{"compound": "Pm-3m TbMg(100) on I-4 Cu2ZnSnSe4(100)", "method": "r2SCAN+rVV10 with HSE06 band edges", "remark": "this method failed a lab check: a barrier's change between two metals on one substrate; 4f levels left out", "E_c − E_F at the interface [eV]": 0.262, "E_F − E_v at the interface [eV]": 0.501}
{"compound": "cubic TiN(100) on top of rhombohedral NaScO₂(101̄4)", "method": "r2SCAN+rVV10 with HSE06 band edges", "remark": "this method failed a lab check: a barrier's change between two metals on one substrate", "E_c − E_F at the interface [eV]": 1.77, "E_F − E_v at the interface [eV]": 4.01}
{"compound": "monoclinic CuAl(112̄) on top of hexagonal MoS₂(0001)", "method": "r2SCAN+rVV10 with HSE06 band edges", "remark": "this method failed a lab check: a barrier's change between two metals on one substrate", "E_c − E_F at the interface [eV]": 0.441, "E_F − E_v at the interface [eV]": 1.01}
{"compound": "R-3m RbHoO2(0001) on P63/m Si3N4(11-20)", "method": "r2SCAN+rVV10 with HSE06 band edges", "remark": "4f levels left out", "VBO (RbHoO₂ − Si₃N₄) [eV]": 1.88, "CBO (RbHoO₂ − Si₃N₄) [eV]": 1.16}
{"compound": "TiNBr on WSSe", "method": "r2SCAN+rVV10 with HSE06 band edges", "remark": "unreliable, as it has next to no gap", "CBO (TiNBr − WSSe) [eV]": -1.68}
{"compound": "tetragonal Ta₅Si₃(110) with a fcc Cu(110) overlayer, lattice match 3", "method": "r2SCAN+rVV10", "work of interfacial separation [J/m2]": 4.38, "shortest distance across the interface [Å]": 2.25, "work function of Cu minus that of Ta₅Si₃ [eV]": 0.260}
{"compound": "tetragonal PbClF(001) with a cubic GeTe(100) overlayer", "method": "r2SCAN+rVV10", "work of interfacial separation [J/m2]": 0.456, "shortest distance across the interface [Å]": 3.00, "interface dipole potential [eV]": -0.281}
{"compound": "monoclinic TaTe₂(201̄) on top of TiO₂(101) [P4₂/mnm]", "method": "r2SCAN+rVV10 with HSE06 band edges", "remark": "this method failed a lab check: a barrier's change between two metals on one substrate", "E_c − E_F at the interface [eV]": 0.944, "E_F − E_v at the interface [eV]": 2.43}
{"compound": "amorphous SiO₂/HfO₂ gate stack with 50% P–50% Sn oxide dipole layer", "method": "r2SCAN", "remark": "a learned potential made the glass", "ΔV_th [V]": -0.353, "thickness increase [Å]": 3.38, "formation energy per cation from the crystalline oxide [eV]": -0.010}
{"compound": "tetragonal CdZnTe₂(112) [zincblende (110)]/tetragonal MgF₂(100) interface, lattice match 3", "method": "r2SCAN+rVV10 with HSE06 band edges", "VBO (CdZnTe₂ − MgF₂) [eV]": 5.89, "CBO (CdZnTe₂ − MgF₂) [eV]": -2.22}
{"compound": "ilmenite-type CaSnO₃(011̄2)/orthorhombic SrSnO₃(010) interface", "method": "r2SCAN+rVV10 with HSE06 band edges", "VBO (CaSnO₃ − SrSnO₃) [eV]": -0.579, "CBO (CaSnO₃ − SrSnO₃) [eV]": 0.651}
{"compound": "hexagonal WC(101̄0) with a hexagonal WN(101̄0) overlayer", "method": "r2SCAN+rVV10", "shortest distance across the interface [Å]": 2.14}